4H-carborundum (space group P6_3mc, no. 186), interstitial Ta atom, polytype 4H, defect charge +3, defect conc. 1E20/cm3, excl. free-carrier scattering, directional avg.
functional: PBEsol (partly with r²SCAN force constants) + T-matrix and Boltzmann transport
remark: the same calculation in r2SCAN missed its lab check on dopants that give free carriers; the defect's scattering is probably a little low; from a small supercell, whose images affect the defect strongly
lattice thermal conductivity at room temperature with a boundary scattering length of 20 nm: 19.6 W/(m·K)
lattice thermal conductivity at room temperature with a boundary scattering length of 100 nm: 33.7 W/(m·K)
lattice thermal conductivity at room temperature with a boundary scattering length of 1000 nm: 47.5 W/(m·K)

elemental silicon-I, substitutional Ni dopant, charge state -1, 1 unpaired electron, free-carrier scattering neglected
functional: r²SCAN + T-matrix and Boltzmann transport
remark: this method missed its lab check on dopants that give free carriers; leaves out scattering by the defect's spin or reorientation; rough, as it's largely extrapolated to long waves; rough, as its electronic state depends on the k-points; sensitive to a small gap between the defect's levels
lattice thermal conductivity κL (300 K, 1e21 defects/cm³): 11.9 W/(m·K)

beta-gallia, interstitial P atom, defects of charge +5 at 1 x 10^20 /cm^3, no scattering by free electrons or holes, axis convention a > c > b
functional: r²SCAN + T-matrix and Boltzmann transport
remark: this method missed its lab check on dopants that give free carriers; the defect's scattering is probably a little low; rough, as a distortion around the defect is nearly unstable
lattice contribution to the thermal conductivity parallel to a at room temperature: 6.56 W/(m·K)
κph (∥ b, T = 300 K): 9.63 W/(m·K)
lattice contribution to the thermal conductivity normal to both the a and b axes at room temperature: 9.13 W/(m·K)

wurtzite aluminium nitride (space group P6_3mc, no. 186), interstitial P atom, defect charge +5, concentration 1e20 cm⁻³, carrier-phonon scattering not included
functional: r²SCAN + T-matrix and Boltzmann transport
remark: this method missed its lab check on dopants that give free carriers; the defect's scattering is probably a little low; its structure depends on the supercell's size
lattice thermal conductivity perpendicular to the c axis at room temperature: 143 W/(m·K)
lattice thermal conductivity along the c axis at room temperature: 109 W/(m·K)